Within r2SCAN, a Zn atom (bonded to 4 O; 2.76 Å from the defect) at an O vacancy holding one H (charge -1; as H on metal; the missing O was bonded to 2 In and 2 Zn; nearest metals In at 2.2 Å, In at 2.3 Å, Zn at 2.4 Å, Ga at 2.9 Å and Zn at 3.0 Å) in amorphous mixed oxide of indium, gallium and zinc in the atomic proportions 2:1:3 (remark: not checked against measurements; a learned potential made the glass; it may ionize in a larger cell; metals trap two of the electrons, and in HSE06 such forms are almost never as stable as charge +1; without the cell's charged background, about 0.2 eV higher per unit of positive charge; with the core hole its sign may differ) is found to have an initial-state Zn 1s binding-energy shift (relative to its element's mean in the defect-free film) of 0.35 eV and an initial-state Zn 1s binding-energy shift (relative to the same atom without the defect) of 0.13 eV.
Within DD-PBE0 on HSE06 geometries, S_O-V_O in monoclinic hafnia (space group P2_1/c) (charge +1, spin 1/2, on the O site with 3 Hf at a mean 2.08 Å and the O site with 3 Hf at a mean 2.08 Å, about C1 symmetry, nucleus: Hf with 6 O at 2.03 to 2.28 Å and 1 S at 2.50 Å, 5.95 Å from the atom with the most spin) is found to have a net spin on the atom (in its Voronoi cell) of 0.025 electrons.
Within ωB97X-D3(BJ), the gas-phase oxidative addition MoHCp(CO)2 + H2O → MoH2Cp(OH)(CO)2 is found to have a O-H distance (broken bond, in the product) of 2.44 Å, a O-H Mayer bond order (broken bond, in the product) of 0.00, a Mo-O distance (new bond in the product) of 2.05 Å, a Mo-O Mayer bond order (new bond in the product) of 0.90, a Mo-H distance (new bond in the product) of 1.68 Å and a Mo-H Mayer bond order (new bond in the product) of 0.87.
Within PW6B95-D3(BJ)//ωB97X-D3(BJ), the bimolecular gas-phase insertion step SiHCl + HfCl4 → Hf(SiHCl2)Cl3 (remark: the same calculation in ωB97M-V missed its lab check on transition metals' reaction enthalpies; the bond is only partly broken in the product) is found to have a reaction enthalpy at 298 K of -93.1 kJ/mol.
an extra Y atom in amorphous Ni50Ta50 (relaxed from the largest voids, mean over sites) was studied in RPBE on r²SCAN geometries (remark: not checked against measurements; a learned potential made the glass; other atoms move most in some hops), where its solution energy at the easiest hop's saddle (against bulk Y) equals 3.28 eV.
a single Ag adatom at a close-packed step of Ir(100) was studied in transition-state theory on r²SCAN+rVV10 (remark: this method missed its lab check on barriers), where its rate per path of hopping along the step's foot (25 °C) equals 6.8e+06 s⁻¹, its rate per path of hopping along the step's foot (100 °C) equals 9.2e+07 s⁻¹, its rate per path of hopping along the step's foot (250 °C) equals 1.8e+09 s⁻¹ and its rate per path of hopping along the step's foot (400 °C) equals 9.3e+09 s⁻¹.
Within ωB97X-D3(BJ), the reactant complex of the gas-phase abstraction GaF3 + SiCl3 → GaF2 + SiCl3F (doublet) is found to have a Ga-F distance (bond that the reaction breaks) of 1.78 Å, a Ga-F Mayer bond order (bond that the reaction breaks) of 0.83, a Si-F distance (bond that the reaction forms) of 2.53 Å and a Si-F Mayer bond order (bond that the reaction forms) of 0.14.
Within PBEsol on rescaled r²SCAN geometries, the point defect Ar_i in RuO2 (ruthenium(IV) oxide) (space group P4_2/mnm) (under 1 bar of Ar, if no compound forms) (remark: not checked against measurements; run without spin, though r2SCAN would give the crystal moments; the small cell strains the interstitial, raising its energy) is found to have a log10 of the solubility in Ar atoms per host atom (100 °C) of -118.0, a log10 of the solubility in Ar atoms per host atom (400 °C) of -68.5 and a log10 of the solubility in Ar atoms per host atom (800 °C) of -45.5.
Within r²SCAN+rVV10//rev-vdW-DF2, the reaction Ru(EtCp)2* → Ru(EtCp)* + (EtCp)* on Ru(0001) precovered with 7.5 CO per nm² (1.59 nm² cell) (remark: the same calculation in rev-vdW-DF2 missed its lab check on clean surfaces' barriers; any barrier to entering the layer is left out; DFT didn't follow the whole path) is found to have an energy of the transition state relative to the gas-phase reactant of -0.96 eV.
Within binary-encounter-Bethe (BEB) theory on G0W0 levels//ωB97X-D3(BJ), gaseous PH2(CF3) (name: (trifluoromethyl)phosphine) (remark: not checked against measurements) is found to have an electron-impact ionization rate coefficient (Maxwellian electrons, kT = 2 eV) of 8.5e-17 m³/s, an electron-impact ionization rate coefficient (Maxwellian electrons, kT = 3 eV) of 8.9e-16 m³/s, an electron-impact ionization rate coefficient (Maxwellian electrons, kT = 5 eV) of 7.3e-15 m³/s and an electron-impact ionization rate coefficient (Maxwellian electrons, kT = 10 eV) of 4.6e-14 m³/s.
amorphous solid Ru48Al12C40 (melt-quenched) was studied in PBEsol (remark: some light atoms bonded to each other; a learned potential made the glass), where its typical distance from Al to the nearest Al equals 2.94 Å, its typical distance from Al to the nearest C equals 2.22 Å, its typical distance from Al to the nearest Ru equals 2.49 Å, its typical distance from C to the nearest C equals 2.59 Å, its typical distance from C to the nearest Ru equals 1.99 Å and its typical distance from Ru to the nearest Ru equals 2.69 Å.
Within HSE06, V_Zn-V_Zn in cubic zinc(II) selenide (in its lowest form at each charge) (remark: the pair may not be bound; an unsure charge correction; not checked against measurements) is found to have a pressure coefficient of the transition level's height above the valence band (-3/-4) of 23 meV/GPa and a pressure coefficient of the transition level's depth below the conduction band (-3/-4) of 49 meV/GPa.
Within PBEsol, the band of the scissor of CH2 bonded to two Mo and N (one mode per cell) at the reacting site after the step NMe2* → MeN=CH2* + H* (earlier: NMe2 is adsorbed alone) on uncovered (110) face of molybdenum (1.1 nm² cell) (remark: such values missed their lab check in r2SCAN+rVV10; the product may have lower forms) is found to have a harmonic wavenumber of 1397 cm-1.
Within HSE06 band edges on the r²SCAN+rVV10 line-up, a shorted capacitor of wurtzite AlN (0001) between Ti-ended TiN(111) electrodes (8 cation planes thick, rock-salt TiN strained to fit the film, abrupt single-domain model, with 2/3 N added for each outermost cation at its top interface, polarized toward the top interface) (remark: this method missed its lab check) is found to have an electron barrier (interface that the polarization points away from) of 2.21 eV, an electron barrier (interface that the polarization points toward) of 3.05 eV, a hole barrier (interface that the polarization points away from) of 3.48 eV and a hole barrier (interface that the polarization points toward) of 2.64 eV.
Within r²SCAN on r²SCAN+rVV10 geometries, a B atom (bonded to 4 H and B; one of 2 alike) of intact adsorbed B2H6 on adsorbate-free cubic-phase TaN(100) with structural distortion (coverage 0.65 per nm²) (remark: the thin slab distorts; the surface is metastable, as it has a lower form; at best metastable, as a reacted form is lower) is found to have a Bader charge of B (ground state) of 1.76 e, a Bader charge of B (with the core hole, counting its charge) of -0.30 e and an adsorbate's gain of Bader electrons with the core hole (which overstates the charge transfer) of 1.07.
Li on Ga's site next to Mg on Ga's site in wurtzite GaN (space group P63mc) (net spin 1 μB at charge -2 and 0 μB at charge -3) was studied in HSE06 + one-dimensional multiphonon theory (remark: the pair isn't bound at some charges; from an extrapolated curve; other routes probably dominate; such values missed their lab check badly, and real capture can be far faster), where its direct multiphonon capture cross-section at 300 K (hole capture at charge -3) equals 1.1e-19 cm², its direct multiphonon capture cross-section at 150 K (hole capture at charge -3) equals 6.6e-20 cm², its direct multiphonon capture cross-section at 450 K (hole capture at charge -3) equals 3.7e-19 cm², its direct multiphonon capture coefficient at 300 K (hole capture at charge -3) equals 1.1e-12 cm³/s and its activation energy of the capture cross-section near 300 K (hole capture at charge -3) equals 0.05 eV.
The etch step (*NH)SiF2(CH3) + HF(g) + H2O(g) → *NH2 + H2O(g) + SiF3(CH3)(g) (HF breaking the last Si-N back bond, with H2O as the proton's relay) on (101)-oriented α-cristobalite SiO2 with 4.9 single surface silanol groups per square nanometer (1.63 nm² cell) was studied in HSE06-D3(BJ)//r²SCAN+rVV10 with a CCSD(T) cluster correction (remark: not checked against measurements), where its co-adsorption energy of both molecules before reaction (negative if bound) equals -1.21 eV, its reaction energy (from the separated reactants to the separated products) equals -0.48 eV, its reaction energy (from the separated reactants to the adsorbed products, before desorption) equals -1.28 eV and its desorption energy of both gaseous products equals 0.80 eV.
the first transition state in the aqueous cleavage of the Ge-O bond of Ge(GeH3)2(OH)-OGeH3 (a cluster model of germanium's native oxide) by H2O2 (keeping its O-O bond) (3 further explicit waters, etchant at 1 mol/L, associative path; at this point: Ge-O forms and 2 H transfers) was studied in B3LYP-D4/C-PCM, where its Ge-O distance (bond to the leaving group) equals 1.875 Å, its magnitude of the imaginary frequency equals 774 cm-1, its Ge-O distance (forming bond) equals 2.178 Å and its angle between the forming bond and the bond to the leaving group equals 80 degrees.
Within DD-RSH-CAM, the point defect Cd_Ti in tetragonal BTO (space group P4mm) (remark: the perfect host is probably unstable at 0 K; a further charge may be stable) is found to have a highest stable charge of 0.00 e and a lowest stable charge of -2 e.
Mg diffusing interstitially in TaB2 (tantalum diboride) (space group P6/mmm) was studied in r2SCAN (remark: not checked against measurements; the ideal crystal is unstable in this method), where its migration barrier (within the (001) plane) equals 3.26 eV, its upper bound on the migration barrier (in all three dimensions) equals 3.55 eV, its solution energy at the highest saddle (against bulk Mg) equals 12.96 eV, its energy of the true interstitial above the lowest form, where it takes a host atom's site equals 2.70 eV and its migration barrier as a true interstitial, never resting on a host atom's site equals 0.56 eV.
Within optB86b-vdW on r²SCAN geometries, Ge migration by the vacancy mechanism in WSi2 (space group I4/mmm) (on Si's site, paired with a vacancy of Si) (remark: not checked against measurements; may not be converged with the cell's size) is found to have a solute-vacancy binding energy (positive if they attract) of 0.19 eV.
A vacancy of S next to interstitial H in zinc-blende ZnS (space group F-43m) (charge -1, C2v symmetry, local vibrational mode: the highest of 3, an asymmetric Zn-H-Zn stretch) was studied in RPBE at r²SCAN's lattice (remark: the cell may be too small; rough, as the stretch pulls hard on its neighbours), where its harmonic wavenumber (64-site cell, one k-point) equals 1699 cm-1.
Within r²SCAN+rVV10, a loss peak (mostly the bend of OH bonded to Al and In) in the infrared difference spectrum (after less before, reacting groups only, field normal to the surface, 20 cm-1 line width) of the step O-AlCl2* + H2O → O-AlCl(OH)* + HCl (earlier: AlCl3 monomer binds at O-H and loses Cl as HCl) on a-InGaZnO4 with 6.9 surface OH sites per nm² (1.2 nm² cell) (remark: not checked against measurements; one small patch, and a learned potential made the glass; noisy force constants; the product may have lower forms) is found to have an infrared intensity lost (per cell, as that of one line of the same height) of 6.2 km/mol.
Within r2SCAN, the point defect C_O in hexagonal lanthana (space group P-3m1) (net spin 0 μB at charge +6 and 1 μB at charge +5, in a metastable form at charge +5) (remark: it has rearranged away from the named sites; one charge is never the lowest (negative U); an unsure charge correction; this method missed its lab check) is found to have a transition level above valence band (+6/+5) of 2.30 eV and a transition level below conduction band (+6/+5) of 1.93 eV.